DFT results

| Compound | Theory | Remark | Result |
|---|---|---|---|
| CuAu(101)/rock salt-type TaN(001) stack | r²SCAN+rVV10 | - | ideal work of separation 2.24 J/m²; work of adhesion (limited to the metal's work of cohesion) 2.24 J/m²; contact angle (CA) 54 degrees; film–substrate separation 2.57 Å |
| Ho₂O₃(110) (Ia3̄) on top of Gd₂O₃(110) (Ia3̄) | r²SCAN+rVV10 | - | ideal work of separation 3.07 J/m²; minimum interfacial distance 2.23 Å; interfacial dipole 0.38 eV |
| Ir(111)/MgSiN₂(100) stack | r²SCAN+rVV10 | this method failed its lab check | ideal work of separation 2.58 J/m²; work of adhesion (limited to the metal's work of cohesion) 2.58 J/m²; contact angle (CA) 96 degrees |
| Pnma Pd3B(010) on Pnma LaInO3(110) | r²SCAN+rVV10 | this method failed a lab check: work of separation | ideal work of separation 1.39 J/m² |